First-principles data

[HSE06] rhombohedral barium metatitanate [R3m], gallium replacing titanium (Ga_Ti): r_min(Ga–O), charge state q = +1 = 1.86 angstrom, Ga off-site displacement, q = +1 = 0.21 angstrom, r_min(Ga–O), charge state q = -1 = 1.99 angstrom, Ga off-site displacement, q = -1 = 0.06 angstrom
[r2SCAN] ordered Hf0.5Zr0.5O2 [P21], gallium replacing hafnium (Ga_Hf), atomically ordered alloy: r_min(Ga–O), charge state q = +1 = 1.87 angstrom, Ga off-site displacement, q = +1 = 0.36 angstrom